DFT results

Cu2AlBS4 (I-4, tetragonal) by hybrid DFT (HSE06) -> lowest optical phonon at the zone centre (negative if imaginary) 85.92 cm⁻¹
MgAgGaTe3 (Cm, monoclinic) by DFT (r2SCAN) -> volume 31.8 Å³ per atom
Mg6ZrO8 (Fm-3m, cubic) by MACE-MPA-0 (machine-learned potential) -> volume 10.9 Å³ per atom
Be3Hg2ZnS6 (P3m1, trigonal), -2.4% biaxial strain in the (0001) plane by DFT-PBEsol (remark: doubtful: the gap is so narrow that the bands may be crossed or inverted) -> theoretical band gap 0.05 eV
Cs2SnCl4Br2 (C2/m, monoclinic) by DFT (r2SCAN) -> lowest optical phonon at the zone centre (negative if imaginary) 34.46 cm⁻¹, mean electronic relative permittivity 2.921, long-wavelength refractive index (mean over directions) 1.709
MgLu2GeO6 (R3, rhombohedral) by r2SCAN+D3(BJ)-ATM (remark: doubtful: it includes the strain energy of another functional's geometry) -> energy of formation -3.11 eV per atom
Al4S2Te3Se (P1, triclinic) by SCAN+rVV10 (remark: doubtful) -> hole mass (harmonic mean over directions) 0.601 m_e
WRu3Al2 (P4/mmm) by DFT (r2SCAN) -> density of states within about 0.2 eV of the Fermi level 0.494 states/eV per atom
Ru3Co2Al5 (P4/mmm) by DFT-PBEsol -> resistivity at 300 K 10.1 μΩ cm
ScIn2Al (P4/mmm) by HSE12s -> theoretical band gap 0.00 eV
Ta4AsP3 (Cm, monoclinic) by HSE03 -> volume 16.0 Å³ per atom
Y2Zn (I4/mcm, tetragonal) by DFT (LDA) -> density of states within about 0.2 eV of the Fermi level 1.902 states/eV per atom
Zr2Mo3Al (R-3m, rhombohedral) by BEEF-vdW -> density of states within about 0.2 eV of the Fermi level 0.939 states/eV per atom
NaTbO2 (I41/amd, tetragonal), +0.5% biaxial strain in the (001) plane by HISS -> largest spin moment on one atom 5.907 μB, energy relative to the unstrained cell 0.512 meV/atom, mean in-plane stress, positive in tension 1.209 GPa
K2SrGeCl6 (R3, rhombohedral) by DFT (r2SCAN) (remark: without LO-TO splitting) -> top optical phonon 244 cm⁻¹
VF2Cl2 (P2/c), at 4.5 GPa by HSE06+D3(BJ) -> net moment 0.20 μB per atom
Ca2MgN2 (C2/m), -1% biaxial strain in the (001) plane by hybrid DFT (HSE06) (remark: without LO-TO splitting) -> top optical phonon 578 cm⁻¹
L-Mg2NF, -1% biaxial strain in the (110) plane by HSE06@PBE -> theoretical smallest direct gap 3.640 eV
B5P2As2Sb (Imm2, orthorhombic) by DFT-PBEsol (remark: without LO-TO splitting) -> top optical phonon 766 cm⁻¹
AuSn2 (I4/mcm, tetragonal) by hybrid DFT (HSE06) (remark: doubtful: it relaxed to a cell whose proportions differ from the given one's by over 8%) -> lowest optical phonon at the zone centre (negative if imaginary) 22.28 cm⁻¹
ZrPtGa (P63/mmc, hexagonal) by rev-vdW-DF2 -> density of states within about 0.2 eV of the Fermi level 0.541 states/eV per atom
Sn3CGe2 (I-4m2, tetragonal) by DFT (LDA) (remark: without LO-TO splitting) -> top optical phonon 463 cm⁻¹
BaCu2GeS4 (P3121), at 2 GPa by DFT-PBEsol (remark: doubtful) -> static permittivity 11.3
MgLaAg2 (R-3m, rhombohedral) by PET-OMAD-S (machine-learned potential) -> volume 23.7 Å³ per atom